{"formula": "trigonal Te", "sg": "P3121", "case": "interstitial As", "xc": "HSE", "remark": "a lower state may be missing; a charge may not be stable; a further charge may be stable; this method missed its lab check", "highest stable charge state [e]": 3}
{"formula": "gas-phase reaction NbF5 + H2O → NbF4(OH) + HF", "xc": "PBE0-D3(BJ)", "remark": "not checked against measurements", "reaction enthalpy at 298 K [kJ/mol]": 24.8, "reaction entropy ΔSr (298 K, 1 bar) [J/(mol K)]": 8}
{"formula": "gas-phase reaction SiH2(NEt2)2 + HF → SiH2F(NEt2) + HNEt2", "xc": "transition-state theory on CCSD(T)//PBE0-D3(BJ)", "remark": "not checked against measurements; the barrier from the reactants' complex may be much higher", "log10 of the pseudo-first-order rate constant in s⁻¹ at 100 Pa of co-reactant and 200 °C": 0.2, "log10 of the pseudo-first-order rate constant in s⁻¹ at 100 Pa of co-reactant and 300 °C": 0.5, "log10 of the pseudo-first-order rate constant in s⁻¹ at 100 Pa of co-reactant and 400 °C": 0.8}
{"formula": "amorphous Si3N4 with 4.3 NH2 and 4.3 NH per nm²", "case": "reaction N-H* + Ru(dmpd)2 → N-Ru(dmpd)* + Hdmpd (Ru(dmpd)2 = bis(2,4-dimethylpentadienyl)ruthenium) at a full inhibitor layer of acetylacetone (enol) (bound by Hacac + NH2* → C5H7O2* + NH3; 3.4 per nm²), 1.16 nm² cell, gas at 10 Pa", "xc": "transition-state theory on rev-vdW-DF2//r2SCAN+rVV10", "remark": "not checked against measurements; from a constrained structure, not a true saddle; its edge-sharing tetrahedra may be unusually reactive; one patch of a glass that a learned potential made; the slab has a lower form; with estimated vibrations", "log10 of the rate constant from the adsorbed state in s⁻¹ at 250 °C": -79.3}
{"formula": "an extra Al atom in phosphosilicate glass with one P to eight Si", "case": "mean over cells' lowest sites", "xc": "HSE06 on r2SCAN geometries", "remark": "not checked against measurements; the glass is a bond-switching model", "(+3/+1) CTL above the VBM [eV]": 1.71}
{"formula": "[Ta(NH2O)(OH)4(H2O)] in aqueous solution", "case": "distorted pentagonal bipyramidal, singlet, ligand bound by 1 O on N and 1 amine N; ligand, in any protonation state: hydroxylamine", "xc": "ωB97M-V/SMD//B3LYP-D4 with no outer waters", "Wiberg bond order from Ta to the ligand's O on N": 0.63, "Wiberg bond index (WBI) for Ta–N(amine)": 0.43, "lowest Ta–hydroxide bond order (Wiberg)": 0.74, "largest Ta–O(hydroxo) Wiberg bond index": 0.84, "Ta–OH2 Wiberg bond index": 0.27}
{"formula": "monoclinic HfO2", "sg": "P21/c", "case": "interstitial H, charge -1, atom: Hf with 1 H at 1.99 Å and 7 O at 2.05 to 2.31 Å, 2.0 Å from the defect", "xc": "r2SCAN ΔSCF", "remark": "such values missed their lab check, which had only other elements; the frozen core may make Hf's shifts 10 to 20% too large", "EB(Hf 4f) − EB(Hf 4f, perfect crystal) [eV]": -0.53, "initial-state term of ΔEB(Hf 4f) (defective minus perfect crystal) [eV]": -0.37, "final-state relaxation contribution to the Hf 4f BE shift from the perfect-lattice value [eV]": -0.16}
{"formula": "rutile SnO2", "sg": "P42/mnm", "case": "vacancy of Sn, charge -3, spin 1/2, about C1 symmetry, nucleus: Sn with 6 O at 1.93 to 2.12 Å, 2.1 Å from the atom with the most spin", "xc": "r2SCAN on HSE06 geometries", "remark": "the isotropic part lacks core polarization", "isotropic ¹¹⁹Sn hyperfine coupling constant A_iso [MHz]": 180, "anisotropic ¹¹⁹Sn hyperfine coupling constant b (A∥ = a + 2b) [MHz]": 5.98}
{"formula": "O(2×2)/Ru(0001) surface with hcp-site O at 1/4 ML coverage", "case": "C atom (in CH3; bonded to 3 H, and to Ru of the surface; one of 2 alike) of reacted InMe3 (split into CH3In (on Ru) and 2 × CH3 (on Ru)), surface coverage 0.99 nm⁻²", "xc": "r2SCAN on r2SCAN+rVV10 geometries", "remark": "other products may be lower", "ground-state q_Bader(C) [e]": -0.29, "Bader charge on C in the core-hole state, including the charge of the hole [e]": -1.15, "core-hole-induced increase in the adsorbate's Bader electron count (overestimates CT)": 0.73}
{"formula": "freestanding (-111)-oriented monoclinic Hf0.5Zr0.5O2 (P21/c) thin film with a thickness of 5 cation layers", "case": "layered Hf/Zr ordering, 3 adsorbed HCl per face, 44 Å² surface cell", "xc": "r2SCAN+rVV10", "remark": "the same calculation in HSE06 missed its lab check; sensitive to the arrangement of H; the k-mesh can miss a band edge", "depth of the bulk valence band maximum below the average of the two surface vacuum levels [eV]": 8.74}
{"formula": "α-cristobalite SiO2(101) with 4.9 single silanols per nm²", "case": "band of the torsion of OH bonded to Hf (one mode per cell) at the reacting site before the step Hf-O-H* + ZrCl4 → Hf-O-ZrCl3* + HCl (earlier: HfCl4 binds at O-H and loses Cl as HCl, then H2O replaces the grafted group's Cl with OH, releasing HCl (three times)), 1.6 nm² cell", "xc": "GGA-PBEsol", "remark": "not checked against measurements; less sure, as it couples to atoms that were held; rough, from few k-points", "IIR per cell (in-plane, x + y) [km/mol]": 9.0}
{"formula": "Zr adatom on a free-standing h-BN monolayer with a 21.8° 5-7 grain boundary with B-B bonds", "case": "relaxed adsorption geometry, approach from above, periodic sheet of 96 atoms", "xc": "HSE06+rVV10 on r2SCAN+rVV10 geometries", "remark": "the cell has a second, opposite boundary", "highest occupied eigenvalue aligned to the electrostatic vacuum potential on the atom's side [eV]": -3.67, "E_LUMO − E_vac (atom side) [eV]": -2.40}